Task: estimate the HSE06 result for Ga substituting for Si (Ga_Si) in tetragonal Zn2SnSiAs4 in I-4 (1-in-4 replacement).
Answer: calculated largest energy gap near the Fermi level 1.217 eV and calculated energy gap between occupied and unoccupied states 0.000 eV